Calculated properties

formula; symmetry; theory; result
Ba3ScRu2O9; P-3m1, #164; r2SCAN; "5d-projected local density of states at the Fermi level per eV per barium atom 0.025; 3d-projected local density of states at the Fermi level per eV per scandium atom 0.066; 4d-projected local density of states at the Fermi level per eV per ruthenium atom 0.84; 2p-projected local density of states at the Fermi level per eV per oxygen atom 0.087"
Pd2ScO4; I4_1/a, #88; r2SCAN; D(EF) 0.15 per eV per atom